Computed values

Within r2SCAN+rVV10, substitutional Ba on the Al site at the 180° domain wall lying in the (11-20) plane of wurtzite AlN ((11-20) armchair IDB, defect in the -1 charge state, 107 Å² of wall per defect, wall constrained to stay flat while moving) (remark: not checked against measurements) is found to have an energy barrier for moving the defect-free domain wall over the same wall area of 2.042 eV.
Within LDA on r2SCAN+rVV10 geometries, Sr substituting for Hf paired with an O vacancy at the 180° domain wall on (100) in polar orthorhombic (Pca2₁) Hf0.5Zr0.5O2 (tetragonal pattern reversed, polar layers in register, cations ordered in planes alternating along c, charge 0, defect at (0, 0, 0) and (0.25, -0.25, 0.25) of the non-polar parent cell, 3-fold O site, one defect per 51 Å² of wall, wall moving with O crossing the cation plane) (remark: not checked against measurements) is found to have an energy barrier for moving the defect-free domain wall over the same wall area of 0.138 eV.